Simulation summary

We ran r²SCAN+rVV10 on the reaction Si-CH3 + HCl → Si-Cl + CH4 of one molecule with one Si-CH3 bond in carbon-doped oxide (SiCOH) with one CH3 for every three Si (amorphous Si30C10O55H30 model) (for one representative 1.83 Å Si–C bond, attacked Si coordinated by 3 O and 1 C, leaving C by 3 H and 1 Si, at 110°, 110° and 112° to the breaking bond) (remark: the glass is a bond-switching model) and found that its zero-point correction to the energy of the molecule beside the bond before it reacts (relative to the free gas and the empty glass) is 0.07 eV, its zero-point correction to the transition-state energy (relative to the free gas and the empty glass) is 0.04 eV and its zero-point correction to the reaction energy (from the free gas and the empty glass, with the by-product removed to the gas) is 0.08 eV. When an adlayer of atomic I on Al/Ir-terminated IrAl(110) (1.02 nm² cell) is calculated with rev-vdW-DF2 (remark: not checked against measurements), the mean formation energy per adsorbate (1.0 per nm², against I2(g)) is -1.81 eV, the mean formation energy per adsorbate (2.0 per nm², against I2(g)) is -1.87 eV, the mean formation energy per adsorbate (2.9 per nm², against I2(g)) is -1.87 eV, the mean formation energy per adsorbate (3.9 per nm², against I2(g)) is -1.90 eV, the mean formation energy per adsorbate (4.9 per nm², against I2(g)) is -1.75 eV and the mean formation energy per adsorbate (5.9 per nm², against I2(g)) is -1.66 eV. We ran PBEsol ΔSCF on r²SCAN+rVV10 geometries on an S atom (in OS; bonded to O, and to Ni and Al of the surface) of reacted SOCl2 (split into OS (on Al and Ni) and 2 × Cl (on Al and Ni)) on clean (110)-oriented NiAl surface (at a coverage of 1.08/nm²) (remark: not checked against measurements; other products may be lower) and found that its core-level S 2p3/2 binding-energy shift (relative to S bonded to O and 2 Cl in gaseous SOCl2, after adding the adsorbate-free surface's work function) is -6.65 eV. When two H trapped at one O vacancy in amorphous In–Ga–Zn–O with an In:Ga:Zn cation ratio of 2:3:1 (site-averaged, Fermi level at the conduction band minimum (n-type limit), ½O2 and ½H2 references) is calculated with HSE06 (relaxed in HSE06) (remark: a learned potential made the glass; not checked against measurements), the formation energy (charge +2) is 3.06 eV and the formation energy (charge 0) is 3.98 eV. When the etch step (*Si)3Si• + BCl3(g) → (*Si)3SiCl + BCl2(g) (the dangling bond taking Cl from BCl3) on H-terminated Si(111) (one H per surface Si atom) (1.15 nm² surface cell) is calculated with rev-vdW-DF2//r²SCAN+rVV10 (remark: not checked against measurements; a state is metallic, and so sensitive to the k-mesh), the adsorption energy before reaction (negative if bound) is -0.69 eV. We ran harmonic transition-state theory on optB88-vdW//rev-vdW-DF2 on MoCl5* dissociation into MoCl4* and Cl* on the Si-terminated (112) surface of tetragonal MoSi2 with 19.4 preadsorbed Mo atoms per nm² (surface cell area 1.24 nm²) (remark: the same calculation in rev-vdW-DF2 missed its lab check on clean surfaces' barriers; the surface itself rearranges; the layer rearranges into a lower form than its reference; an adsorbed state may be short-lived; it may split as it lands; the saddle has no imaginary mode on a rigid slab; may be too fast, as any rise to the separated fragments isn't counted; further bonds break past the saddle) and found that its log10 of the forward rate constant in s⁻¹ (200 °C) is 10.0, its log10 of the forward rate constant in s⁻¹ (300 °C) is 10.5 and its log10 of the forward rate constant in s⁻¹ (400 °C) is 10.8. We ran r²SCAN+rVV10//rev-vdW-DF2 on Ir(cyclo[CCHCHCHCH]) adsorbed on Si-terminated IrSi(011) (axes b < a < c) (remark: the same calculation in rev-vdW-DF2 missed its lab check) and found that its formation energy (against Ir(s), CH4(g) and H2(g)) is 6.14 eV. We ran HSE06 on r²SCAN geometries on a Ga atom (bonded to 4 O; 2.64 Å from the defect) at an O vacancy (charge +2; the missing O was bonded to 2 Ga and 2 Zn; nearest metals Ga at 1.8 Å, Zn at 2.3 Å, Zn at 2.6 Å, Ga at 2.6 Å and Zn at 3.0 Å) in amorphous gallium zinc oxide with an atomic Ga:Zn ratio of 2:1 (remark: such values missed their lab check; a learned potential made the glass; includes a lasting rearrangement of the glass) and found that its quadrupole coupling C_Q of ⁷¹Ga is 12.0 MHz.